When tetragonal scandium manganese lead silicide Sc4Mn4Pb3Si (No. 107) is calculated with MACE-MPA-0 (machine-learned potential), the cell volume per atom is 20 Å³ per atom.